Calculated properties

HSE06@PBE gives BAl₅N₅P (space group P3m1, trigonal) (+0.8% uniaxial strain along [0001]) a theoretical band-gap energy of 2.26 eV.